Computed values

* Al2InN6Sc3 (Amm2, #38): r2SCAN (remark: doubtful) mean electron effective mass 0.37 electron masses
* HfS6Ti2 (C2/m, #12), using the HfZr2S6 cell parameters: r2SCAN+D3(BJ) (remark: doubtful) mean electron effective mass 1.15 electron masses